First-principles data

With r²SCAN, we obtain for the (001) surface plane of sodium hydrosulfide (NaSH) (P21/m, monoclinic) an E_vac − E_VBM of 5.12 eV.

With r2SCAN+rVV10, we obtain for In2GeSe (I-42d) a density ρ of 5.42 g/cm3, a formation energy with respect to competing phases of 13 meV atom⁻¹ and an energy of cohesion of 3.32 eV atom⁻¹.